{"compound": "low-density non-crystalline InGaZnO4 (mass density 4.75 g/cm³)", "system": "Ga atom (bonded to 4 O; 3.25 Å from the defect) at interstitial H (charge -1; as a hydroxyl; nearest metals Ga at 2.4 Å, Zn at 2.6 Å, In at 2.6 Å, Ga at 3.0 Å and Ga at 3.1 Å)", "method": "LAK on r2SCAN geometries", "remark": "such values missed their lab check; a learned potential made the glass; metals trap two of the electrons, and in HSE06 such forms are almost never as stable as charge +1; includes a lasting rearrangement of the glass", "⁷¹Ga quadrupolar coupling constant C_Q [MHz]": 28.2}